At the HSE06 level, Ir2MnGa (P4/mmm) shows a density of states within about 0.2 eV of the Fermi energy of 0.230 states/eV per atom, a DOS spin polarization near E_F of 46.09 % and a highest spin magnetic moment among all atomic sites of 4.211 Bohr magnetons.